Task: estimate the r2SCAN result for the point defect N_i in cubic carbon in Fd-3m, #227 (in the q = -1 charge state).
Answer: shortest N–C interatomic distance 1.27 Å, bond-stretching force constant k between N and its nearest C neighbor 63.2 eV/Å², interatomic distance r(N–C) to the 2nd through 3rd closest C atoms 1.38 Å and radial force constant kr between N and each of the 2nd to 3rd closest neighbouring C atoms 30.2 eV/Å²